Simulation summary

[the Bethe-Salpeter equation (on r²SCAN's bands)] ScAlO₃ perovskite [Pnma], gap: G0W0: lowest singlet exciton binding energy from the Bethe–Salpeter equation = 0.925 eV, first bright exciton energy above S1 = 105 meV, energy of the first non-dark singlet exciton relative to the lowest singlet = 105 meV, singlet–triplet energy gap ΔEST = 100.6 meV
[the Bethe-Salpeter equation (on r²SCAN's bands)] Tl₂B₂Se₇ [C2/c]: lowest singlet exciton binding energy from the Bethe–Salpeter equation = 0.163 eV, energy of the first non-dark singlet exciton relative to the lowest singlet = 0.000 meV
[the Bethe-Salpeter equation (on r²SCAN's bands)] Na₃InF₆ [P2₁/c], gap: G0W0: lowest singlet exciton binding energy from the Bethe–Salpeter equation = 2.170 eV, first bright exciton energy above S1 = 274 meV, energy of the first non-dark singlet exciton relative to the lowest singlet = 274 meV, total oscillator strength of the first bright excitonic transition = 0.81 per nm³, oscillator strength of the first bright exciton along its strongest polarization direction = 2.4 per nm³, singlet–triplet energy gap ΔEST = 503.8 meV